{"compound": "AlY on amorphous ZrO2", "method": "r2SCAN", "remark": "a learned potential made the glass", "separated-electrode WF [eV]": 3.00, "unrelaxed Wad [J/m2]": 3.59}